We ran DFT (r2SCAN) on a (110) film of BaPdS2 (about 11 Å thick) and found that its electron affinity is 2.80 eV.
We ran hybrid DFT (HSE06) on a (101) film of RbIF (about 8 Å thick (on the ordered crystal's own axes), with Na for the outermost Rb) and found that its electron affinity is 3.44 eV.
When the (100) surface of ZrTi2GeO8 (Cmm2) (9.7 Å film) is calculated with HISS, the electron affinity is 5.50 eV.
When a (110)-cut slab of MnInI3 (~8 Å thick, indexed on the ordered crystal's axes) is calculated with DFT (r2SCAN) (remark: not the ground state), the electron affinity is 4.01 eV.
When the (100) AuAgRb2H6 surface (I4/mmm) (d_slab = 11.7 Å) is calculated with WC, the electron affinity is 2.24 eV.
When the (100) TaAsO5 surface (P4/n) (d_slab = 16.6 Å) is calculated with DFT-PBEsol, the electron affinity is 5.25 eV.
We ran HSE06+D3(BJ) on a freestanding sheet of Sn2S2SeTe (Pm) (1 ML) (remark: doubtful) and found that its electron affinity is 5.54 eV.
When the (010) NbScO4 surface (C2/c) (d_slab = 15.7 Å) is calculated with WC (remark: doubtful: the cells may differ in a second way, such as a distortion that only some of them made, so their differences needn't come from the stated change), the electron affinity is 3.23 eV.